Computed values

Task: estimate the TASK on r2SCAN geometries result for SnO$_{2}$ (P42/mnm) doped on the O site at an atomic ratio F/(F + O) = 1.56% (8.6×10²⁰ cm⁻³) (periodic array of neutral dopants, at the undoped r2SCAN lattice, no spin-orbit coupling) (remark: not checked against measurements).
Answer: E$_{V}$(doped) − E$_{V}$(undoped) with the host cores aligned -0.032 eV, VBM spectral weight 97 %, proportion of the VBM wavefunction residing on F 0.1 %, CBM energy of the doped crystal relative to the pristine CBM, after alignment at the host cores -0.091 eV, remaining spectral weight at the bottom of the conduction band 99 % and atom-projected weight of F at the conduction band edge E$_{C}$ 0.4 %

Task: estimate the TASK on r2SCAN geometries result for ZnO (P63mc) with Lu on 6.25% of the Zn sites (2.6×10²¹ cm⁻³) (periodic array of neutral dopants, at the undoped r2SCAN lattice, no spin-orbit coupling) (remark: not checked against measurements).
Answer: E$_{V}$(doped) − E$_{V}$(undoped) with the host cores aligned 0.001 eV, VBM spectral weight 77 %, proportion of the VBM wavefunction residing on Lu 0.1 %, CBM energy of the doped crystal relative to the pristine CBM, after alignment at the host cores -0.102 eV, remaining spectral weight at the bottom of the conduction band 98 % and atom-projected weight of Lu at the conduction band edge E$_{C}$ 3.7 %

Task: estimate the TASK on r2SCAN geometries result for β-Ga2O3 (C2/m) with Ge on 1.67% of the Ga sites (6.3×10²⁰ cm⁻³) (periodic array of neutral dopants, site beside 4 O, at the undoped r2SCAN lattice, site symmetry m, no spin-orbit coupling) (remark: not checked against measurements; another form is close in energy, and other methods may prefer it).
Answer: E$_{V}$(doped) − E$_{V}$(undoped) with the host cores aligned -0.022 eV, VBM spectral weight 98 %, proportion of the VBM wavefunction residing on Ge 0.0 %, CBM energy of the doped crystal relative to the pristine CBM, after alignment at the host cores -0.095 eV, remaining spectral weight at the bottom of the conduction band 99 % and atom-projected weight of Ge at the conduction band edge E$_{C}$ 2.0 %

Task: estimate the LAK on r2SCAN+rVV10 geometries result for WS$_{2}$ (2H polytype, P63/mmc) containing 3.7×10²⁰ P atoms per cm³ on 1% of its S lattice sites (bulk layered crystal, periodic array of neutral dopants, at the undoped r2SCAN+rVV10 lattice, no spin-orbit coupling) (remark: not checked against measurements).
Answer: E$_{V}$(doped) − E$_{V}$(undoped) with the host cores aligned 0.055 eV, VBM spectral weight 97 %, proportion of the VBM wavefunction residing on P 1.8 %, CBM energy of the doped crystal relative to the pristine CBM, after alignment at the host cores 0.016 eV, remaining spectral weight at the bottom of the conduction band 99 % and atom-projected weight of P at the conduction band edge E$_{C}$ 0.1 %

Task: estimate the LAK on r2SCAN geometries result for hexagonal ZnO (P63mc) with La substituting for 6.25% of the Zn atoms (2.6×10²¹ cm⁻³) (periodic array of neutral dopants, at the undoped r2SCAN lattice, no spin-orbit coupling) (remark: not checked against measurements).
Answer: E$_{V}$(doped) − E$_{V}$(undoped) with the host cores aligned 0.046 eV, VBM spectral weight 74 %, proportion of the VBM wavefunction residing on La 0.1 %, CBM energy of the doped crystal relative to the pristine CBM, after alignment at the host cores 0.090 eV, remaining spectral weight at the bottom of the conduction band 86 % and atom-projected weight of La at the conduction band edge E$_{C}$ 3.0 %

Q: What does r²SCAN give for the F-43m InP host with silicon incorporated at 3.7% of the indium lattice positions (7.3×10²⁰ cm⁻³) (periodic array of neutral dopants, at the undoped r2SCAN+rVV10 lattice, no spin-orbit coupling) (remark: not checked against measurements)?
A: The E$_{V}$(doped) − E$_{V}$(undoped) with the host cores aligned is -0.058 eV, the VBM spectral weight is 95 %, the proportion of the VBM wavefunction residing on Si is 0.3 %, the CBM energy of the doped crystal relative to the pristine CBM, after alignment at the host cores is -0.201 eV, the remaining spectral weight at the bottom of the conduction band is 81 % and the atom-projected weight of Si at the conduction band edge E$_{C}$ is 5.3 %.

Task: estimate the r²SCAN result for InGaZnO$_{4}$ (R3m) doped with silicon to 4.9×10²⁰ atoms/cm³ (4% of the indium sites) (crystal with Ga and Zn in separate layers, periodic array of neutral dopants, at the undoped r2SCAN lattice, no spin-orbit coupling) (remark: not checked against measurements).
Answer: E$_{V}$(doped) − E$_{V}$(undoped) with the host cores aligned 0.003 eV, VBM spectral weight 98 %, proportion of the VBM wavefunction residing on Si 0.0 %, CBM energy of the doped crystal relative to the pristine CBM, after alignment at the host cores -0.046 eV, remaining spectral weight at the bottom of the conduction band 99 % and atom-projected weight of Si at the conduction band edge E$_{C}$ 0.6 %

Task: estimate the LAK on r2SCAN geometries result for ZnO (P63mc) with In on 2.78% of the Zn sites (1.2×10²¹ cm⁻³) (periodic array of neutral dopants, at the undoped r2SCAN lattice, no spin-orbit coupling) (remark: not checked against measurements).
Answer: E$_{V}$(doped) − E$_{V}$(undoped) with the host cores aligned -0.017 eV, VBM spectral weight 94 %, proportion of the VBM wavefunction residing on In 0.1 %, CBM energy of the doped crystal relative to the pristine CBM, after alignment at the host cores -0.140 eV, remaining spectral weight at the bottom of the conduction band 98 % and atom-projected weight of In at the conduction band edge E$_{C}$ 6.5 %

Task: estimate the r²SCAN result for crystalline silicon (Fd-3m) with 9.2×10²⁰ cm⁻³ of bismuth impurities occupying 1.85% of the lattice sites (periodic array of neutral dopants, at the undoped r2SCAN lattice, no spin-orbit coupling) (remark: not checked against measurements).
Answer: E$_{V}$(doped) − E$_{V}$(undoped) with the host cores aligned -0.022 eV, VBM spectral weight 98 %, proportion of the VBM wavefunction residing on Bi 4.7 %, CBM energy of the doped crystal relative to the pristine CBM, after alignment at the host cores -0.083 eV, remaining spectral weight at the bottom of the conduction band 94 % and atom-projected weight of Bi at the conduction band edge E$_{C}$ 4.9 %

Q: What does TASK on r2SCAN geometries give for SnO$_{2}$ (P42/mnm) doped on the Sn site at an atomic ratio Sb/(Sb + Sn) = 3.12% (8.6×10²⁰ cm⁻³) (periodic array of neutral dopants, at the undoped r2SCAN lattice, no spin-orbit coupling) (remark: not checked against measurements)?
A: The E$_{V}$(doped) − E$_{V}$(undoped) with the host cores aligned is -0.035 eV, the VBM spectral weight is 98 %, the proportion of the VBM wavefunction residing on Sb is 0.0 %, the CBM energy of the doped crystal relative to the pristine CBM, after alignment at the host cores is -0.175 eV, the remaining spectral weight at the bottom of the conduction band is 97 % and the atom-projected weight of Sb at the conduction band edge E$_{C}$ is 5.1 %.

Task: estimate the r²SCAN result for GaAs (F-43m) with Sn on 6.25% of the Ga sites (1.4×10²¹ cm⁻³) (periodic array of neutral dopants, at the undoped r2SCAN lattice, no spin-orbit coupling) (remark: not checked against measurements).
Answer: E$_{V}$(doped) − E$_{V}$(undoped) with the host cores aligned -0.073 eV, VBM spectral weight 99 %, proportion of the VBM wavefunction residing on Sn 1.7 %, CBM energy of the doped crystal relative to the pristine CBM, after alignment at the host cores -0.118 eV, remaining spectral weight at the bottom of the conduction band 98 % and atom-projected weight of Sn at the conduction band edge E$_{C}$ 4.8 %

Q: What does LAK on r2SCAN geometries give for F-43m 3C-SiC with As impurities filling 6.25% of the Si sites (N_As = 3.0×10²¹ cm⁻³) (periodic array of neutral dopants, at the undoped r2SCAN lattice, no spin-orbit coupling) (remark: not checked against measurements)?
A: The E$_{V}$(doped) − E$_{V}$(undoped) with the host cores aligned is -0.103 eV, the VBM spectral weight is 99 %, the proportion of the VBM wavefunction residing on As is 1.3 %, the CBM energy of the doped crystal relative to the pristine CBM, after alignment at the host cores is -0.166 eV, the remaining spectral weight at the bottom of the conduction band is 99 % and the atom-projected weight of As at the conduction band edge E$_{C}$ is 6.9 %.